Computed values

Crystal  Symmetry  System  Functional  Remark  Result
InBiO2  #194  -2.4% biaxial strain in the (11-20) plane  r²SCAN+SOC  -  volume 16.4 Å³/atom
B2 AuMg  -  -  r2SCAN meta-GGA  without LO-TO splitting  maximum zone-center phonon frequency (no LO-TO splitting) 200 1/cm